DFT results

When a neutral O-site vacancy (V_O) (site 5 of 8) in ordered Hf0.25Ti0.75O2 (Pm) (24-atom cell) is calculated with DFT (PBEsol), the avg. 1NN radial relaxation around the defect (+ outward, − inward) is -0.041 Å and the displacement d_max of the most displaced host atom is 0.334 Å.
We ran DFT (PBEsol) on a neutral Ge-site vacancy (V_Ge) (next to 1 Ge and 3 Si) in ordered Ge0.375Si0.625 (Amm2) (32-atom cell) and found that its avg. 1NN radial relaxation around the defect (+ outward, − inward) is -0.332 Å and its displacement d_max of the most displaced host atom is 0.630 Å.